Computed values

* Zr2NiPdSn2 (space group P-4m2): PW91 energy of mixing from ZrNiSn and ZrPdSn in the F-43m structure 9.035 meV/atom